monoclinic hafnium dioxide (P2₁/c), iron interstitial defect (Feᵢ), charge +1, spin 3/2, about Ci symmetry, nucleus: Hf with 7 O at 2.04 to 2.24 Å, 3.8 Å from the atom with the most spin, mean of 2 alike / HSE06 (remark: hardly checked against measurements for such a metal; the isotropic part lacks core polarization) / principal ¹⁷⁷Hf hyperfine value (smallest in size): 1.52 MHz / principal ¹⁷⁷Hf hyperfine value (middle in size): 1.64 MHz / principal ¹⁷⁷Hf hyperfine value (largest in size): 2.15 MHz